We ran scalar-relativistic r2SCAN on an isolated pair of neutral Ca and Ba atoms (lowest electronic state found) and found that its highest occupied molecular orbital (HOMO) energy at r = 0.25 Å is -4.41 eV, its highest occupied molecular orbital (HOMO) energy at r = 0.3 Å is -4.74 eV, its highest occupied molecular orbital (HOMO) energy at r = 0.35 Å is -4.83 eV, its highest occupied molecular orbital (HOMO) energy at r = 0.4 Å is -4.72 eV, its highest occupied molecular orbital (HOMO) energy at r = 0.45 Å is -4.23 eV and its highest occupied molecular orbital (HOMO) energy at r = 0.5 Å is -3.97 eV.
We ran scalar-relativistic r2SCAN on a pair of neutral Ne and Xe atoms in vacuum (lowest-energy electronic state found) and found that its highest occupied molecular orbital (HOMO) energy at r = 1.1 Å is -4.10 eV, its highest occupied molecular orbital (HOMO) energy at r = 1.2 Å is -4.10 eV, its highest occupied molecular orbital (HOMO) energy at r = 1.3 Å is -4.12 eV, its highest occupied molecular orbital (HOMO) energy at r = 1.4 Å is -4.21 eV, its highest occupied molecular orbital (HOMO) energy at r = 1.5 Å is -4.42 eV and its highest occupied molecular orbital (HOMO) energy at r = 1.6 Å is -4.77 eV.
We ran scalar-relativistic r2SCAN on a pair of neutral H and He atoms in vacuum (lowest-energy electronic state found) and found that its highest occupied molecular orbital (HOMO) energy at r = 0.6 Å is -2.70 eV, its highest occupied molecular orbital (HOMO) energy at r = 0.7 Å is -3.18 eV, its highest occupied molecular orbital (HOMO) energy at r = 0.8 Å is -3.78 eV, its highest occupied molecular orbital (HOMO) energy at r = 0.9 Å is -4.43 eV, its highest occupied molecular orbital (HOMO) energy at r = 1 Å is -5.06 eV and its highest occupied molecular orbital (HOMO) energy at r = 1.1 Å is -5.64 eV.
When a pair of neutral Be and Zr atoms in vacuum (lowest-energy electronic state found) is calculated with scalar-relativistic r2SCAN, the highest occupied molecular orbital (HOMO) energy at r = 1.4 Å is -4.68 eV, the highest occupied molecular orbital (HOMO) energy at r = 1.5 Å is -4.72 eV, the highest occupied molecular orbital (HOMO) energy at r = 1.6 Å is -4.41 eV, the highest occupied molecular orbital (HOMO) energy at r = 1.8 Å is -3.54 eV, the highest occupied molecular orbital (HOMO) energy at r = 2 Å is -3.51 eV and the highest occupied molecular orbital (HOMO) energy at r = 2.2 Å is -3.58 eV.
We ran scalar-relativistic r2SCAN on a pair of neutral Ne and Tc atoms in vacuum (lowest-energy electronic state found) and found that its highest occupied molecular orbital (HOMO) energy at r = 1.8 Å is -3.73 eV, its highest occupied molecular orbital (HOMO) energy at r = 2 Å is -3.61 eV, its highest occupied molecular orbital (HOMO) energy at r = 2.2 Å is -3.55 eV, its highest occupied molecular orbital (HOMO) energy at r = 2.4 Å is -3.53 eV, its highest occupied molecular orbital (HOMO) energy at r = 2.6 Å is -3.53 eV and its highest occupied molecular orbital (HOMO) energy at r = 2.8 Å is -3.55 eV.
We ran scalar-relativistic r2SCAN on a pair of neutral Al and Fe atoms in vacuum (lowest-energy electronic state found) and found that its highest occupied molecular orbital (HOMO) energy at r = 0.45 Å is -4.98 eV, its highest occupied molecular orbital (HOMO) energy at r = 0.5 Å is -4.48 eV, its highest occupied molecular orbital (HOMO) energy at r = 0.6 Å is -3.90 eV, its highest occupied molecular orbital (HOMO) energy at r = 0.7 Å is -3.54 eV, its highest occupied molecular orbital (HOMO) energy at r = 0.8 Å is -3.71 eV and its highest occupied molecular orbital (HOMO) energy at r = 0.9 Å is -3.59 eV.
We ran scalar-relativistic r2SCAN on an isolated pair of neutral Ag and La atoms (lowest electronic state found) and found that its highest occupied molecular orbital (HOMO) energy at r = 0.8 Å is -3.28 eV, its highest occupied molecular orbital (HOMO) energy at r = 0.9 Å is -2.50 eV, its highest occupied molecular orbital (HOMO) energy at r = 1 Å is -2.56 eV, its highest occupied molecular orbital (HOMO) energy at r = 1.1 Å is -2.95 eV, its highest occupied molecular orbital (HOMO) energy at r = 1.2 Å is -3.16 eV and its highest occupied molecular orbital (HOMO) energy at r = 1.3 Å is -3.25 eV.
We ran scalar-relativistic r2SCAN on a pair of neutral Mn and Hg atoms in vacuum (lowest-energy electronic state found) and found that its highest occupied molecular orbital (HOMO) energy at r = 1.3 Å is -4.16 eV, its highest occupied molecular orbital (HOMO) energy at r = 1.4 Å is -3.71 eV, its highest occupied molecular orbital (HOMO) energy at r = 1.5 Å is -3.96 eV, its highest occupied molecular orbital (HOMO) energy at r = 1.6 Å is -3.55 eV, its highest occupied molecular orbital (HOMO) energy at r = 1.8 Å is -3.36 eV and its highest occupied molecular orbital (HOMO) energy at r = 2 Å is -3.19 eV.
When a pair of neutral Fe and As atoms in vacuum (lowest-energy electronic state found) is calculated with scalar-relativistic r2SCAN, the highest occupied molecular orbital (HOMO) energy at r = 0.25 Å is -3.65 eV, the highest occupied molecular orbital (HOMO) energy at r = 0.3 Å is -4.63 eV, the highest occupied molecular orbital (HOMO) energy at r = 0.35 Å is -2.01 eV, the highest occupied molecular orbital (HOMO) energy at r = 0.4 Å is -2.71 eV, the highest occupied molecular orbital (HOMO) energy at r = 0.45 Å is -2.45 eV and the highest occupied molecular orbital (HOMO) energy at r = 0.5 Å is -2.23 eV.
When a pair of neutral Kr and In atoms in vacuum (lowest-energy electronic state found) is calculated with scalar-relativistic r2SCAN, the highest occupied molecular orbital (HOMO) energy at r = 1.3 Å is -2.64 eV, the highest occupied molecular orbital (HOMO) energy at r = 1.4 Å is -2.63 eV, the highest occupied molecular orbital (HOMO) energy at r = 1.5 Å is -2.62 eV, the highest occupied molecular orbital (HOMO) energy at r = 1.6 Å is -2.61 eV, the highest occupied molecular orbital (HOMO) energy at r = 1.8 Å is -2.60 eV and the highest occupied molecular orbital (HOMO) energy at r = 2 Å is -2.62 eV.
We ran scalar-relativistic r2SCAN on a pair of neutral P and Pt atoms in vacuum (lowest-energy electronic state found) and found that its highest occupied molecular orbital (HOMO) energy at r = 1.2 Å is -4.69 eV, its highest occupied molecular orbital (HOMO) energy at r = 1.3 Å is -4.50 eV, its highest occupied molecular orbital (HOMO) energy at r = 1.4 Å is -4.45 eV, its highest occupied molecular orbital (HOMO) energy at r = 1.5 Å is -4.49 eV, its highest occupied molecular orbital (HOMO) energy at r = 1.6 Å is -4.58 eV and its highest occupied molecular orbital (HOMO) energy at r = 1.8 Å is -4.87 eV.
We ran scalar-relativistic r2SCAN on a pair of neutral Ca and Rh atoms in vacuum (lowest-energy electronic state found) and found that its highest occupied molecular orbital (HOMO) energy at r = 1.2 Å is -3.06 eV, its highest occupied molecular orbital (HOMO) energy at r = 1.3 Å is -2.97 eV, its highest occupied molecular orbital (HOMO) energy at r = 1.4 Å is -2.94 eV, its highest occupied molecular orbital (HOMO) energy at r = 1.5 Å is -2.99 eV, its highest occupied molecular orbital (HOMO) energy at r = 1.6 Å is -3.09 eV and its highest occupied molecular orbital (HOMO) energy at r = 1.8 Å is -3.34 eV.
We ran scalar-relativistic r2SCAN on a pair of neutral Cl and V atoms in vacuum (lowest-energy electronic state found) and found that its highest occupied molecular orbital (HOMO) energy at r = 0.2 Å is -5.74 eV, its highest occupied molecular orbital (HOMO) energy at r = 0.25 Å is -4.89 eV, its highest occupied molecular orbital (HOMO) energy at r = 0.3 Å is -4.53 eV, its highest occupied molecular orbital (HOMO) energy at r = 0.35 Å is -4.50 eV, its highest occupied molecular orbital (HOMO) energy at r = 0.4 Å is -4.57 eV and its highest occupied molecular orbital (HOMO) energy at r = 0.45 Å is -4.94 eV.
We ran scalar-relativistic r2SCAN on a pair of neutral In and Ir atoms in vacuum (lowest-energy electronic state found) and found that its highest occupied molecular orbital (HOMO) energy at r = 0.4 Å is -4.82 eV, its highest occupied molecular orbital (HOMO) energy at r = 0.45 Å is -5.49 eV, its highest occupied molecular orbital (HOMO) energy at r = 0.5 Å is -4.13 eV, its highest occupied molecular orbital (HOMO) energy at r = 0.6 Å is -6.31 eV, its highest occupied molecular orbital (HOMO) energy at r = 0.7 Å is -6.06 eV and its highest occupied molecular orbital (HOMO) energy at r = 0.8 Å is -6.18 eV.
When an isolated O⁰–O⁰ atom pair (lowest-energy electronic state found) is calculated with scalar-relativistic r2SCAN (remark: the basis may hold a barely bound electron too tightly), the highest occupied molecular orbital (HOMO) energy at r = 0.7 Å is -0.86 eV.
When a pair of neutral He and Pt atoms in vacuum (lowest-energy electronic state found) is calculated with scalar-relativistic r2SCAN, the highest occupied molecular orbital (HOMO) energy at r = 0.35 Å is -6.97 eV, the highest occupied molecular orbital (HOMO) energy at r = 0.4 Å is -7.01 eV, the highest occupied molecular orbital (HOMO) energy at r = 0.45 Å is -7.03 eV, the highest occupied molecular orbital (HOMO) energy at r = 0.5 Å is -7.05 eV, the highest occupied molecular orbital (HOMO) energy at r = 0.6 Å is -6.94 eV and the highest occupied molecular orbital (HOMO) energy at r = 0.7 Å is -6.70 eV.
We ran scalar-relativistic r2SCAN on a pair of neutral Fe and Cu atoms in vacuum (lowest-energy electronic state found) and found that its highest occupied molecular orbital (HOMO) energy at r = 0.6 Å is -4.70 eV, its highest occupied molecular orbital (HOMO) energy at r = 0.7 Å is -4.87 eV, its highest occupied molecular orbital (HOMO) energy at r = 0.8 Å is -5.06 eV, its highest occupied molecular orbital (HOMO) energy at r = 0.9 Å is -4.83 eV, its highest occupied molecular orbital (HOMO) energy at r = 1 Å is -4.29 eV and its highest occupied molecular orbital (HOMO) energy at r = 1.1 Å is -4.07 eV.
We ran scalar-relativistic r2SCAN on a pair of neutral He and Ca atoms in vacuum (lowest-energy electronic state found) and found that its highest occupied molecular orbital (HOMO) energy at r = 3.25 Å is -3.72 eV, its highest occupied molecular orbital (HOMO) energy at r = 3.5 Å is -3.76 eV and its highest occupied molecular orbital (HOMO) energy at r = 3.75 Å is -3.78 eV.
We ran scalar-relativistic r2SCAN on a pair of neutral C and Se atoms in vacuum (lowest-energy electronic state found) and found that its highest occupied molecular orbital (HOMO) energy at r = 0.4 Å is -2.62 eV, its highest occupied molecular orbital (HOMO) energy at r = 0.45 Å is -2.88 eV, its highest occupied molecular orbital (HOMO) energy at r = 0.5 Å is -2.02 eV, its highest occupied molecular orbital (HOMO) energy at r = 0.6 Å is -2.26 eV, its highest occupied molecular orbital (HOMO) energy at r = 0.7 Å is -2.58 eV and its highest occupied molecular orbital (HOMO) energy at r = 0.8 Å is -3.08 eV.
When a pair of neutral As and Cs atoms in vacuum (lowest-energy electronic state found) is calculated with scalar-relativistic r2SCAN, the highest occupied molecular orbital (HOMO) energy at r = 1.3 Å is -4.24 eV, the highest occupied molecular orbital (HOMO) energy at r = 1.4 Å is -4.26 eV, the highest occupied molecular orbital (HOMO) energy at r = 1.5 Å is -4.26 eV, the highest occupied molecular orbital (HOMO) energy at r = 1.6 Å is -4.23 eV, the highest occupied molecular orbital (HOMO) energy at r = 1.8 Å is -4.13 eV and the highest occupied molecular orbital (HOMO) energy at r = 2 Å is -3.98 eV.
We ran scalar-relativistic r2SCAN on a pair of neutral Br and Sr atoms in vacuum (lowest-energy electronic state found) and found that its highest occupied molecular orbital (HOMO) energy at r = 1.3 Å is -2.59 eV, its highest occupied molecular orbital (HOMO) energy at r = 1.4 Å is -3.33 eV, its highest occupied molecular orbital (HOMO) energy at r = 1.5 Å is -3.08 eV, its highest occupied molecular orbital (HOMO) energy at r = 1.6 Å is -3.17 eV, its highest occupied molecular orbital (HOMO) energy at r = 1.8 Å is -3.01 eV and its highest occupied molecular orbital (HOMO) energy at r = 2 Å is -3.08 eV.
We ran scalar-relativistic r2SCAN on a pair of neutral Ti and Zn atoms in vacuum (lowest-energy electronic state found) and found that its highest occupied molecular orbital (HOMO) energy at r = 0.5 Å is -3.92 eV, its highest occupied molecular orbital (HOMO) energy at r = 0.6 Å is -3.22 eV, its highest occupied molecular orbital (HOMO) energy at r = 0.7 Å is -4.17 eV, its highest occupied molecular orbital (HOMO) energy at r = 0.8 Å is -4.17 eV, its highest occupied molecular orbital (HOMO) energy at r = 0.9 Å is -4.16 eV and its highest occupied molecular orbital (HOMO) energy at r = 1 Å is -4.12 eV.
We ran scalar-relativistic r2SCAN on a pair of neutral H and Ne atoms in vacuum (lowest-energy electronic state found) and found that its highest occupied molecular orbital (HOMO) energy at r = 0.6 Å is -3.07 eV, its highest occupied molecular orbital (HOMO) energy at r = 0.7 Å is -3.14 eV, its highest occupied molecular orbital (HOMO) energy at r = 0.8 Å is -3.26 eV, its highest occupied molecular orbital (HOMO) energy at r = 0.9 Å is -3.50 eV, its highest occupied molecular orbital (HOMO) energy at r = 1 Å is -3.90 eV and its highest occupied molecular orbital (HOMO) energy at r = 1.1 Å is -4.44 eV.
When an isolated pair of neutral Ni and Nb atoms (lowest electronic state found) is calculated with scalar-relativistic r2SCAN, the highest occupied molecular orbital (HOMO) energy at r = 0.6 Å is -3.70 eV, the highest occupied molecular orbital (HOMO) energy at r = 0.7 Å is -4.05 eV, the highest occupied molecular orbital (HOMO) energy at r = 0.8 Å is -4.08 eV, the highest occupied molecular orbital (HOMO) energy at r = 0.9 Å is -4.17 eV, the highest occupied molecular orbital (HOMO) energy at r = 1 Å is -4.24 eV and the highest occupied molecular orbital (HOMO) energy at r = 1.1 Å is -3.57 eV.
We ran scalar-relativistic r2SCAN on an isolated pair of neutral Ti and Au atoms (lowest electronic state found) and found that its highest occupied molecular orbital (HOMO) energy at r = 1.3 Å is -3.73 eV, its highest occupied molecular orbital (HOMO) energy at r = 1.4 Å is -3.66 eV, its highest occupied molecular orbital (HOMO) energy at r = 1.5 Å is -3.45 eV, its highest occupied molecular orbital (HOMO) energy at r = 1.6 Å is -2.66 eV, its highest occupied molecular orbital (HOMO) energy at r = 1.8 Å is -3.28 eV and its highest occupied molecular orbital (HOMO) energy at r = 2 Å is -3.62 eV.
When a pair of neutral Li and Ni atoms in vacuum (lowest-energy electronic state found) is calculated with scalar-relativistic r2SCAN, the highest occupied molecular orbital (HOMO) energy at r = 0.07 Å is -3.53 eV, the highest occupied molecular orbital (HOMO) energy at r = 0.1 Å is -3.39 eV, the highest occupied molecular orbital (HOMO) energy at r = 0.125 Å is -3.32 eV, the highest occupied molecular orbital (HOMO) energy at r = 0.15 Å is -3.29 eV, the highest occupied molecular orbital (HOMO) energy at r = 0.2 Å is -3.27 eV and the highest occupied molecular orbital (HOMO) energy at r = 0.25 Å is -3.28 eV.
When a pair of neutral P and Cd atoms in vacuum (lowest-energy electronic state found) is calculated with scalar-relativistic r2SCAN, the highest occupied molecular orbital (HOMO) energy at r = 2 Å is -4.76 eV, the highest occupied molecular orbital (HOMO) energy at r = 2.2 Å is -4.55 eV, the highest occupied molecular orbital (HOMO) energy at r = 2.4 Å is -4.73 eV and the highest occupied molecular orbital (HOMO) energy at r = 2.6 Å is -4.90 eV.
We ran scalar-relativistic r2SCAN on an isolated pair of neutral I and Ba atoms (lowest electronic state found) and found that its highest occupied molecular orbital (HOMO) energy at r = 0.8 Å is -3.96 eV, its highest occupied molecular orbital (HOMO) energy at r = 0.9 Å is -3.32 eV, its highest occupied molecular orbital (HOMO) energy at r = 1 Å is -3.13 eV, its highest occupied molecular orbital (HOMO) energy at r = 1.1 Å is -2.75 eV, its highest occupied molecular orbital (HOMO) energy at r = 1.2 Å is -1.89 eV and its highest occupied molecular orbital (HOMO) energy at r = 1.3 Å is -2.69 eV.
We ran scalar-relativistic r2SCAN on a pair of neutral Si and Te atoms in vacuum (lowest-energy electronic state found) and found that its highest occupied molecular orbital (HOMO) energy at r = 0.25 Å is -5.13 eV, its highest occupied molecular orbital (HOMO) energy at r = 0.3 Å is -6.28 eV, its highest occupied molecular orbital (HOMO) energy at r = 0.35 Å is -2.01 eV, its highest occupied molecular orbital (HOMO) energy at r = 0.4 Å is -1.26 eV, its highest occupied molecular orbital (HOMO) energy at r = 0.45 Å is -2.02 eV and its highest occupied molecular orbital (HOMO) energy at r = 0.5 Å is -1.73 eV.
When a pair of neutral Ca and Hf atoms in vacuum (lowest-energy electronic state found) is calculated with scalar-relativistic r2SCAN, the highest occupied molecular orbital (HOMO) energy at r = 1.3 Å is -3.50 eV, the highest occupied molecular orbital (HOMO) energy at r = 1.4 Å is -3.00 eV, the highest occupied molecular orbital (HOMO) energy at r = 1.5 Å is -2.67 eV, the highest occupied molecular orbital (HOMO) energy at r = 1.6 Å is -2.47 eV, the highest occupied molecular orbital (HOMO) energy at r = 1.8 Å is -2.73 eV and the highest occupied molecular orbital (HOMO) energy at r = 2 Å is -2.94 eV.
We ran scalar-relativistic r2SCAN on a pair of neutral Ni and Lu atoms in vacuum (lowest-energy electronic state found) and found that its highest occupied molecular orbital (HOMO) energy at r = 0.3 Å is -5.14 eV, its highest occupied molecular orbital (HOMO) energy at r = 0.35 Å is -6.12 eV, its highest occupied molecular orbital (HOMO) energy at r = 0.4 Å is -5.43 eV, its highest occupied molecular orbital (HOMO) energy at r = 0.45 Å is -5.75 eV, its highest occupied molecular orbital (HOMO) energy at r = 0.5 Å is -4.89 eV and its highest occupied molecular orbital (HOMO) energy at r = 0.6 Å is -3.92 eV.
We ran scalar-relativistic r2SCAN on an isolated pair of neutral H and Xe atoms (lowest electronic state found) and found that its highest occupied molecular orbital (HOMO) energy at r = 0.25 Å is -2.28 eV, its highest occupied molecular orbital (HOMO) energy at r = 0.3 Å is -2.27 eV, its highest occupied molecular orbital (HOMO) energy at r = 0.35 Å is -2.28 eV, its highest occupied molecular orbital (HOMO) energy at r = 0.4 Å is -2.28 eV, its highest occupied molecular orbital (HOMO) energy at r = 0.45 Å is -2.29 eV and its highest occupied molecular orbital (HOMO) energy at r = 0.5 Å is -2.29 eV.